{"compound": "monoclinic zirconium(IV) oxide", "space_group": "No. 14", "system": "nearest-neighbor Ge_Zr–Mg_Zr pair, charge -1, spin 1/2, about C1 symmetry, nucleus: Zr with 7 O at 2.04 to 2.29 Å, 6.69 Å from the atom with the most spin", "method": "r²SCAN on HSE06 geometries", "remark": "this charge is never the stable one; the isotropic part lacks core polarization; in a test radical the isotropic part was over 25% off the all-electron value", "b(⁹¹Zr) (axial hf coupling, A∥ = a + 2b) [MHz]": -0.29}
{"compound": "corundum (aluminum(III) oxide)", "system": "nearest-neighbor Zn_Al–Zr_Al pair, charge -1, spin 1/2, about C1 symmetry, nucleus: Zr with 6 O at 1.96 to 2.23 Å, part of the defect and with the most spin", "method": "hybrid DFT (HSE06)", "remark": "hardly checked against measurements for such a metal; the orbital term is left out, and may be large; the isotropic part lacks core polarization", "b(⁹¹Zr) (axial hf coupling, A∥ = a + 2b) [MHz]": 26.9}
{"compound": "ordered Hf0.5Zr0.5O2", "space_group": "No. 7", "system": "nearest-neighbor F_O–Y_Zr pair, polar orthorhombic phase, Hf and Zr in alternate (001) planes, charge -1, spin 1/2, on the O site with 1 Hf and 2 Zr at a mean 2.11 Å, about C1 symmetry, nucleus: Zr with 7 O at 2.07 to 2.22 Å, 3.33 Å from the atom with the most spin", "method": "DD-PBE0 on HSE06 geometries", "remark": "hardly checked against measurements for such a metal; this charge is never the stable one; the orbital term is left out, and may be large; the isotropic part lacks core polarization", "b(⁹¹Zr) (axial hf coupling, A∥ = a + 2b) [MHz]": -3.22}
{"compound": "zirconium(IV) silicate (ZrSiO4)", "space_group": "No. 141", "system": "nearest-neighbor P_Si–P_Si pair, charge +1, spin 1/2, about Cs symmetry, nucleus: Zr with 8 O at 2.18 to 2.37 Å, with the most spin", "method": "hybrid DFT (HSE06)", "remark": "hardly checked against measurements for such a metal; this charge is never the stable one; the orbital term is left out, and may be large; the isotropic part lacks core polarization", "b(⁹¹Zr) (axial hf coupling, A∥ = a + 2b) [MHz]": 27.8}